Al2As4GeMg [I-4, tetragonal]; DFT-r2SCAN; heat of formation: -0.47 eV per atom
CNRe6 [P-6m2, hexagonal]; DFT-r2SCAN; heat of formation: 0.07 eV per atom
Cu4S4Ti [I-42m, tetragonal]; DFT-HSE06; heat of formation: -0.76 eV per atom
half-Heusler NiSbY; DFT-r2SCAN; heat of formation: -0.99 eV per atom
LiGaGe2N4 [I-4]; DFT-r2SCAN; heat of formation: -0.50 eV per atom
In3Mo2S4Sn3 [P3m1, trigonal]; DFT-r2SCAN; heat of formation: -0.40 eV per atom
NaLiPbSnBi6 [P3m1]; r²SCAN+rVV10; heat of formation: -0.12 eV per atom
BLaO3 [Pmma, orthorhombic]; DFT-r2SCAN; heat of formation: -3.30 eV per atom